Simulation summary

We ran DFT (r2SCAN) on Ru3RhCo3 (R3m) and found that its net magnetic moment is 1.0 μB per atom.

We ran DFT (r2SCAN) on Fe2CoPd8 (C2/m) and found that its net magnetic moment is 1.0 μB per atom.

We ran DFT (PBEsol) on a thin (10-10)-oriented layer of Mn3Sn (about 9 Å thick, with Ge for the outermost Sn) (remark: doubtful) and found that its net magnetic moment is 0.8 μB per atom.

We ran DFT (PBEsol) on Li2RuSnO6 (Pnn2) and found that its net magnetic moment is 0.2 μB per atom.

We ran BEEF-vdW on CrW5B8 (C2) and found that its net magnetic moment is 0.1 μB per atom.

When the (100) surface of TbOCl (P4/nmm) (3.9 Å film) is calculated with DFT (r2SCAN), the net magnetic moment is 2.0 μB per atom.

When VGe2O6 (C2/c) is calculated with DFT (r2SCAN), the net magnetic moment is 0.1 μB per atom.

When a thin (110)-oriented layer of K2NiO2 (about 11 Å thick, with Fe for the outermost Ni) is calculated with DFT (r2SCAN), the net magnetic moment is 0.6 μB per atom.

We ran DFT (r2SCAN) on the (100) GdTe2 surface (P4/nmm) (6.6 Å film) and found that its net magnetic moment is 2.4 μB per atom.

We ran DFT (PBEsol) on CoRuAg3Cu3 (P2/m) and found that its net magnetic moment is 0.3 μB per atom.

We ran DFT-LDA on Mn2AgAl3 (P4/mmm) and found that its net magnetic moment is 0.8 μB per atom.

We ran HSE03 on WCrO4 (Cmmm) (remark: not the ground state) and found that its net magnetic moment is 0.5 μB per atom.

When VO2 (Pbca) is calculated with HSE12s, the net magnetic moment is 0.3 μB per atom.

When the (10-10) Mn2Ga2Si surface (P-3m1) (10.4 Å film) is calculated with r2SCAN+rVV10, the net magnetic moment is 1.1 μB per atom.

When the (010) ErNiC2 surface (Amm2) (4.5 Å film) is calculated with DFT (PBEsol) (remark: doubtful), the net magnetic moment is 0.6 μB per atom.

When the (11-20) LaCo2 surface (P6/mmm) (9.7 Å film) is calculated with DFT (PBEsol), the net magnetic moment is 0.6 μB per atom.

We ran DFT (r2SCAN) on the (11-20) RbRuF6 surface (R-3m) (3.9 Å film) and found that its net magnetic moment is 0.4 μB per atom.

When a (001) film of PdNi (about 9 Å thick ({311} on the underlying cubic axes)) is calculated with DFT-LDA, the net magnetic moment is 0.5 μB per atom.

When FeCo5Zn2 (I4/mmm) is calculated with DFT-LDA, the net magnetic moment is 1.2 μB per atom.

When the (110) IrCoCuAl surface (F-43m) (6.2 Å film) is calculated with DFT (PBEsol), the net magnetic moment is 0.4 μB per atom.

When a thin (110)-oriented layer of Ta3Nb4Rh (about 9 Å thick, with V for the outermost Nb) is calculated with HISS, the net magnetic moment is 0.7 μB per atom.

When Mo2Ir3Co3 (Amm2) is calculated with DFT (PBEsol), the net magnetic moment is 0.2 μB per atom.

When the (110) surface of AmP (Fm-3m) (6.0 Å film) is calculated with PBEsol+SOC, the net magnetic moment is 2.9 μB per atom.

We ran HISS on the (11-20) SrRhF6 surface (R-3m) (3.6 Å film) and found that its net magnetic moment is 0.1 μB per atom.

When the (10-11) Fe2CoNi2 surface (R-3m) (4.3 Å film) is calculated with DFT (r2SCAN), the net magnetic moment is 1.9 μB per atom.

We ran DFT (PBEsol) on the (100) tetragonal Heusler FeRh2Sn surface (8.2 Å film) and found that its net magnetic moment is 0.9 μB per atom.

When GdZnPO (R-3m) is calculated with PBEsol+SOC, the net magnetic moment is 1.7 μB per atom.

When SmRu2Si2 (I4/mmm) is calculated with PBEsol+SOC, the net magnetic moment is 1.1 μB per atom.

We ran rVV10 on a freestanding sheet of TiMnS4 (P2/m) (1 layer) and found that its net magnetic moment is 0.5 μB per atom.

When the (110) surface of RbUAuSe3 (Cmcm) (11.9 Å film) is calculated with DFT-LDA, the net magnetic moment is 0.3 μB per atom.

We ran DFT (PBEsol) on Sr2CaRuO6 (Fm-3m) (remark: not the ground state) and found that its net magnetic moment is 0.2 μB per atom.

When the (11-20) surface of Ce2O2S (P-3m1) (7.8 Å film) is calculated with hybrid DFT (HSE06), the net magnetic moment is 0.4 μB per atom.